compound	space group	system	theory	result	observed
monoclinic MoInN2	C2/m, no. 12	no spin	DFT-r2SCAN	density ρ 7.81 g cm⁻³; cohesive energy per atom 4.68 eV atom⁻¹; DOS(E_F) 0.10 per eV per atom	-
orthorhombic CaNbO2N (calcium niobium oxynitride)	Pmc2_1, no. 26	-	G₀W₀@r2SCAN, before the exciton	calculated G0W0 band gap without excitonic effects 2.97 eV	-
cubic CdO (cadmium(II) oxide)	Fm-3m, no. 225	-	DFT-r2SCAN	bulk modulus 149 GPa	bulk modulus 148 GPa (halite, static compression)
tetragonal Ge3As6S	P4/mmm, no. 123	-	r2SCAN+rVV10	average volume per atom 20.3 Å³/atom	-